DFT results

The band of the Si-H stretch of SiH bonded to three Si (5 modes per cell) at the reacting site before the step Si-H* + SiMe3(NMe2) → Si-SiMe3* + HNMe2 on Si(111) slab with a single H atom adsorbed on every top-layer atom (slab model with a cell area of 1.2 nm²) was studied in rev-vdW-DF2, where its mean length of the stretching bonds equals 1.508 Å.
The band of the antisymmetric Hf-O stretch of OH bonded to Hf (one mode per cell) at the reacting site before the step Hf-O-H* + SiH3(NiPr2) → Hf-O-SiH3* + HNiPr2 (earlier: HfCl4 binds at O-H and loses Cl as HCl, then H2O replaces the grafted group's Cl with OH, releasing HCl (three times)) on α-cristobalite SiO2(101) with 4.9 single silanols per nm² (1.6 nm² cell) was studied in r2SCAN+rVV10, where its mean length of the stretching bonds equals 2.025 Å and its Cartesian force constant between the bond's two atoms (along the bond) equals 14.6 eV/Å².
Within DFT (PBEsol), the band of the antisymmetric C-H stretch of CH3 bonded to C (2 modes per cell) at the reacting site after the step EtSH → SEt* + H* (EtSH dissociates at a bond to H) on bare (0001)-oriented Ru (slab model with a cell area of 1.0 nm²) (remark: the product may have lower forms) is found to have a mean length of the stretching bonds of 1.104 Å.
Within DFT (PBEsol), the band of the symmetric N-H stretch of hydrogen-bonded NH2 bonded to Si (one mode per cell) at the reacting site after the step Mo(CO)6 → Mo(CO)5* + CO on (0001) face of beta-Si₃N₄ carrying 6.0 NH₂ sites and 6.0 NH sites per nm² (slab model with a cell area of 1.5 nm²) (remark: the product may have lower forms) is found to have a mean length of the stretching bonds of 1.024 Å.